Crystal; Symmetry; Case; Method; Result
rock-salt titanium nitride; Fm-3m, no. 225; (100) surface, slab: large; RPBE; RPBE ΔE_ads(*H) 0.40 eV
SrLaSiO3N; Pnma; (001) surface; r2SCAN; ionization potential (IP) 3.1 eV
beryllium zirconium telluride (BeZrTe); Cmcm, no. 63; -; r2SCAN; "shear modulus μ 31 GPa; Young's modulus E 74 GPa"
strontium oxide (Sr₈O₇); Fm-3m, no. 225; neutral V_Sr defect, strontium-rich environment; r2SCAN; energy of formation 1.3 eV